Simulation summary

formula  space group  system  theory  electron affinity [eV]
CdGeN2  I-42d  (001) surface, ending in half a plane of N over CdGe, from the bulk band edges  HSE  5.41